DFT results

formula	space group	case	functional	remark	bulk elastic modulus [GPa]	experimental value
Cu₂CdPb	No. 225	-	DFT (PBEsol)	-	81	-
InAlS₃	No. 155	-	MACE-MPA-0+D3(BJ) (machine-learned potential)	-	93	-
Fe₂CoNi₅	No. 123	-	EAM (force field)	-	160	-
willemite-II Si3N4	I-43d	-	DFT (PBEsol)	-	261	Si3N4 (phase not stated): bulk modulus = 235 GPa (ceramic)
Al₂NP	No. 46	-	MACE-MPA-0 (machine-learned potential)	-	112	-
KRbMn2O3	R-3m	-	CHGNet 0.3.0 (machine-learned potential)	not the ground state	13	-
B2 MoW	-	-	DFT (PBE)	-	283	-
Ir₂ZnC₂	No. 139	-	SevenNet-l3i5 (machine-learned potential)	doubtful: it relaxed to a cell whose proportions differ from the given one's by over 8%	193	-
SnSc₂Te₄	No. 119	-	PET-OMAD-S (machine-learned potential)	-	47	-
Cd₂AsBr	No. 156	using the Cd₂AsI cell parameters	PET-OMAD-S+D3(BJ) (machine-learned potential)	-	19	-
In₂GaP₃	No. 44	-	PET-OMat-S (machine-learned potential)	-	63	-
B2 thallium bromide	-	-	r2SCAN meta-GGA	-	24	bulk modulus = 22.4 GPa (CsCl type, 300 K, adiabatic)
NbWMo₃	No. 42	-	MACE-MPA-0 (machine-learned potential)	-	302	-
ZrOS	P213	-	DFT (PBE)	-	131	-
Cd₃ZnSe₄	No. 6	-	DFT (PBEsol)	-	54	-
TiMoCu₂	No. 99	-	EAM (force field)	doubtful: it relaxed to a cell whose proportions differ from the given one's by over 8%	127	-
aluminum phosphide	No. 187	-	r2SCAN meta-GGA	-	96	AlP (F-43m): bulk modulus = 95 GPa
wurtzite GaP	P63mc	-	DFT (PBEsol)	-	85	GaP (cubic, F-43m): bulk modulus = 89 GPa
Li₆CdCl₈	No. 225	-	SevenNet-0 (machine-learned potential)	-	30	-
Al₃As₂Sb	No. 44	-	PET-MAD-S 1.6 (machine-learned potential)	-	60	-
rock-salt NbC	Fm-3m	-	PET-MAD-S 1.6 (machine-learned potential)	-	213	bulk modulus = 311 GPa (NaCl type)
indium antimonide	-	-	DFT (PBE)	-	37	bulk modulus = 46 GPa (zincblende)
CdHg₂Se₃	No. 156	-	MACE-MPA-0 (machine-learned potential)	-	39	-
CuAu-I ordered InGaAs2	P-4m2	-	PET-OMat-S (machine-learned potential)	-	52	-